We ran PBE+D3 on Cd3HgZn2Te6 (P1) and found that its effective mass of electrons is 0.05 m₀.

When barium tellurate (BaTeO$_4$) (I4$_1$/a) is calculated with revPBE, the effective mass of electrons is 0.53 m₀.

We ran revPBE on GaInCdSe$_4$ (I-4) and found that its effective mass of electrons is 0.14 m₀.

When Ti$_2$ZrHfSr$_4$O$_{12}$ (Pmm2) is calculated with DFT-r2SCAN, the effective mass of electrons is 3.09 m₀.

When NbBiK$_2$O$_6$ (Fm-3m) is calculated with PW91, the effective mass of electrons is 0.25 m₀.

We ran PBE+D3(BJ) on Ag$_8$SO$_3$ (F-43m) and found that its effective mass of electrons is 0.45 m₀.

When ordered Mo$_{0.5}$W$_{0.5}$Te$_2$ (C2/m) is calculated with rVV10 (remark: doubtful), the effective mass of electrons is 0.53 m₀.

When ZnAl2P2I2 (Fmm2) is calculated with PBE+D3(BJ), the effective mass of electrons is 0.33 m₀.